compound & space group & functional & result \\
\hline
IrMg & #221 & DFT (r2SCAN) & Fermi-level DOS projected onto Ir 5d orbitals (per eV per Ir atom) 1.17 \\
NbSiTi & #189 & DFT (r2SCAN) & Fermi-level DOS projected onto Ti 3d orbitals (per eV per Ti atom) 1.04; Fermi-level DOS projected onto Nb 4d orbitals (per eV per Nb atom) 0.57; Fermi-level DOS projected onto Si 3p orbitals (per eV per Si atom) 0.076 \\
Al₃MoRu₄ & #123 & DFT (r2SCAN) & Fermi-level DOS projected onto Mo 4d orbitals (per eV per Mo atom) 0.39; Fermi-level DOS projected onto Ru 4d orbitals (per eV per Ru atom) 0.41; Fermi-level DOS projected onto Al 3p orbitals (per eV per Al atom) 0.097 \\
MnPdSi & #62 & DFT (r2SCAN) & Fermi-level DOS projected onto Mn 3d orbitals (per eV per Mn atom) 0.42; Fermi-level DOS projected onto Pd 4d orbitals (per eV per Pd atom) 0.14; Fermi-level DOS projected onto Si 3p orbitals (per eV per Si atom) 0.26 \\
Fe₇P₄ & #187 & DFT (r2SCAN) & Fermi-level DOS projected onto Fe 3d orbitals (per eV per Fe atom) 0.52; Fermi-level DOS projected onto P 3p orbitals (per eV per P atom) 0.073 \\
ScMg2Pt9 & P4/mmm & DFT (r2SCAN) & Fermi-level DOS projected onto Sc 3d orbitals (per eV per Sc atom) 0.32; Fermi-level DOS projected onto Pt 5d orbitals (per eV per Pt atom) 0.83 \\
Ag₂BiGeSe₄ & #31 & r2SCAN+rVV10 & Fermi-level DOS projected onto Ag 4d orbitals (per eV per Ag atom) 0.019; Fermi-level DOS projected onto Bi 6s orbitals (per eV per Bi atom) 0.014; Fermi-level DOS projected onto Bi 6p orbitals (per eV per Bi atom) 0.77; Fermi-level DOS projected onto Ge 4s orbitals (per eV per Ge atom) 0.14; Fermi-level DOS projected onto Ge 4p orbitals (per eV per Ge atom) 0.083; Fermi-level DOS projected onto Se 4p orbitals (per eV per Se atom) 0.15 \\
Ca2Au3Zn4In & P-4m2 & DFT (r2SCAN) & Fermi-level DOS projected onto Ca 3d orbitals (per eV per Ca atom) 0.60; Fermi-level DOS projected onto Au 5d orbitals (per eV per Au atom) 0.072; Fermi-level DOS projected onto Zn 3d orbitals (per eV per Zn atom) 0.008; Fermi-level DOS projected onto In 5s orbitals (per eV per In atom) 0.070; Fermi-level DOS projected onto In 5p orbitals (per eV per In atom) 0.67 \\
Ta5Nb2Mn & Pbam & DFT (r2SCAN) & Fermi-level DOS projected onto Ta 5d orbitals (per eV per Ta atom) 0.87; Fermi-level DOS projected onto Nb 4d orbitals (per eV per Nb atom) 0.89; Fermi-level DOS projected onto Mn 3d orbitals (per eV per Mn atom) 1.02 \\
La2ScMg6 & P6/mmm & DFT (r2SCAN) & Fermi-level DOS projected onto La 5d orbitals (per eV per La atom) 1.43; Fermi-level DOS projected onto La 4f orbitals (per eV per La atom) 0.15; Fermi-level DOS projected onto Sc 3d orbitals (per eV per Sc atom) 1.92 \\
Cu5Sn2S7 & C2 & DFT (r2SCAN) & Fermi-level DOS projected onto Cu 3d orbitals (per eV per Cu atom) 0.49; Fermi-level DOS projected onto Sn 5s orbitals (per eV per Sn atom) 0.012; Fermi-level DOS projected onto Sn 5p orbitals (per eV per Sn atom) 0.035; Fermi-level DOS projected onto S 3p orbitals (per eV per S atom) 0.35 \\
Sc₂Th & #166 & DFT (r2SCAN) & Fermi-level DOS projected onto Th 6d orbitals (per eV per Th atom) 0.80; Fermi-level DOS projected onto Th 5f orbitals (per eV per Th atom) 0.41; Fermi-level DOS projected onto Sc 3d orbitals (per eV per Sc atom) 1.15 \\
B₂FeTa₂ & #71 & DFT (r2SCAN) & Fermi-level DOS projected onto Ta 5d orbitals (per eV per Ta atom) 0.39; Fermi-level DOS projected onto Fe 3d orbitals (per eV per Fe atom) 0.59; Fermi-level DOS projected onto B 2p orbitals (per eV per B atom) 0.11 \\
ThPSe & P4/nmm & DFT (r2SCAN) & Fermi-level DOS projected onto Th 6d orbitals (per eV per Th atom) 0.15; Fermi-level DOS projected onto Th 5f orbitals (per eV per Th atom) 0.16; Fermi-level DOS projected onto P 3p orbitals (per eV per P atom) 0.22; Fermi-level DOS projected onto Se 4p orbitals (per eV per Se atom) 0.025 \\
AsLa₅Te₄ & #139 & r2SCAN+rVV10 & Fermi-level DOS projected onto La 5d orbitals (per eV per La atom) 0.83; Fermi-level DOS projected onto La 4f orbitals (per eV per La atom) 0.18; Fermi-level DOS projected onto As 4s orbitals (per eV per As atom) 0.002; Fermi-level DOS projected onto As 4p orbitals (per eV per As atom) 0.065; Fermi-level DOS projected onto Te 5s orbitals (per eV per Te atom) 0.004; Fermi-level DOS projected onto Te 5p orbitals (per eV per Te atom) 0.071 \\
Al₃C & #166 & DFT (r2SCAN) & Fermi-level DOS projected onto Al 3p orbitals (per eV per Al atom) 0.22; Fermi-level DOS projected onto C 2p orbitals (per eV per C atom) 0.13 \\
C₃Mn₁₇Y₂ & #146 & DFT (r2SCAN) & Fermi-level DOS projected onto Y 4d orbitals (per eV per Y atom) 0.69; Fermi-level DOS projected onto Mn 3d orbitals (per eV per Mn atom) 0.75; Fermi-level DOS projected onto C 2p orbitals (per eV per C atom) 0.15 \\
AgSTe₂ & #8 & r2SCAN+rVV10 & Fermi-level DOS projected onto Ag 4d orbitals (per eV per Ag atom) 0.052; Fermi-level DOS projected onto Te 5s orbitals (per eV per Te atom) 0.012; Fermi-level DOS projected onto Te 5p orbitals (per eV per Te atom) 0.43; Fermi-level DOS projected onto S 3p orbitals (per eV per S atom) 0.24 \\
CuPd₃Sn₄Sr₂ & #115 & DFT (r2SCAN) & Fermi-level DOS projected onto Sr 4d orbitals (per eV per Sr atom) 0.45; Fermi-level DOS projected onto Pd 4d orbitals (per eV per Pd atom) 0.24; Fermi-level DOS projected onto Cu 3d orbitals (per eV per Cu atom) 0.13; Fermi-level DOS projected onto Sn 5s orbitals (per eV per Sn atom) 0.053; Fermi-level DOS projected onto Sn 5p orbitals (per eV per Sn atom) 0.54 \\
B2 WMo & Pm-3m & DFT (r2SCAN) & Fermi-level DOS projected onto W 5d orbitals (per eV per W atom) 0.28; Fermi-level DOS projected onto Mo 4d orbitals (per eV per Mo atom) 0.50 \\
AuSr₂Zn₇ & #115 & DFT (r2SCAN) & Fermi-level DOS projected onto Sr 4d orbitals (per eV per Sr atom) 0.96; Fermi-level DOS projected onto Au 5d orbitals (per eV per Au atom) 0.065; Fermi-level DOS projected onto Zn 3d orbitals (per eV per Zn atom) 0.007 \\
Mg₈Pt₆Sb & #148 & DFT (r2SCAN) & Fermi-level DOS projected onto Pt 5d orbitals (per eV per Pt atom) 0.21; Fermi-level DOS projected onto Sb 5s orbitals (per eV per Sb atom) 0.046; Fermi-level DOS projected onto Sb 5p orbitals (per eV per Sb atom) 0.76 \\
Ga₂Mg₈Pt & #12 & DFT (r2SCAN) & Fermi-level DOS projected onto Pt 5d orbitals (per eV per Pt atom) 0.088; Fermi-level DOS projected onto Ga 4s orbitals (per eV per Ga atom) 0.040; Fermi-level DOS projected onto Ga 4p orbitals (per eV per Ga atom) 0.53 \\
As₃InZn₄ & #166 & DFT (r2SCAN) & Fermi-level DOS projected onto Zn 3d orbitals (per eV per Zn atom) 0.003; Fermi-level DOS projected onto In 5s orbitals (per eV per In atom) 0.085; Fermi-level DOS projected onto In 5p orbitals (per eV per In atom) 0.13; Fermi-level DOS projected onto As 4s orbitals (per eV per As atom) 0.011; Fermi-level DOS projected onto As 4p orbitals (per eV per As atom) 0.10 \\
MnPt₂Zr & #139 & DFT (r2SCAN) & Fermi-level DOS projected onto Zr 4d orbitals (per eV per Zr atom) 0.35; Fermi-level DOS projected onto Mn 3d orbitals (per eV per Mn atom) 0.26; Fermi-level DOS projected onto Pt 5d orbitals (per eV per Pt atom) 0.14 \\
InMgZn₁₇ & #160 & DFT (r2SCAN) & Fermi-level DOS projected onto Zn 3d orbitals (per eV per Zn atom) 0.008; Fermi-level DOS projected onto In 5s orbitals (per eV per In atom) 0.15; Fermi-level DOS projected onto In 5p orbitals (per eV per In atom) 0.48 \\
AlFe₆Zr₅ & #71 & DFT (r2SCAN) & Fermi-level DOS projected onto Zr 4d orbitals (per eV per Zr atom) 0.50; Fermi-level DOS projected onto Fe 3d orbitals (per eV per Fe atom) 0.80; Fermi-level DOS projected onto Al 3p orbitals (per eV per Al atom) 0.42 \\
CuHf₅Sb₃ & #193 & DFT (r2SCAN) & Fermi-level DOS projected onto Hf 5d orbitals (per eV per Hf atom) 0.60; Fermi-level DOS projected onto Cu 3d orbitals (per eV per Cu atom) 0.12; Fermi-level DOS projected onto Sb 5s orbitals (per eV per Sb atom) 0.010; Fermi-level DOS projected onto Sb 5p orbitals (per eV per Sb atom) 0.067 \\
CaNi₉Y₂ & #166 & DFT (r2SCAN) & Fermi-level DOS projected onto Ca 3d orbitals (per eV per Ca atom) 0.20; Fermi-level DOS projected onto Y 4d orbitals (per eV per Y atom) 0.34; Fermi-level DOS projected onto Ni 3d orbitals (per eV per Ni atom) 0.66 \\
BaLa₅S₈ & #82 & DFT (r2SCAN) & Fermi-level DOS projected onto Ba 5d orbitals (per eV per Ba atom) 0.39; Fermi-level DOS projected onto La 5d orbitals (per eV per La atom) 1.10; Fermi-level DOS projected onto La 4f orbitals (per eV per La atom) 0.41; Fermi-level DOS projected onto S 3p orbitals (per eV per S atom) 0.066 \\
CaRh₂V & #123 & DFT (r2SCAN) & Fermi-level DOS projected onto Ca 3d orbitals (per eV per Ca atom) 0.17; Fermi-level DOS projected onto V 3d orbitals (per eV per V atom) 0.73; Fermi-level DOS projected onto Rh 4d orbitals (per eV per Rh atom) 0.26 \\
HfRhZn2 & Pmmn & DFT (r2SCAN) & Fermi-level DOS projected onto Hf 5d orbitals (per eV per Hf atom) 0.69; Fermi-level DOS projected onto Rh 4d orbitals (per eV per Rh atom) 0.29; Fermi-level DOS projected onto Zn 3d orbitals (per eV per Zn atom) 0.010 \\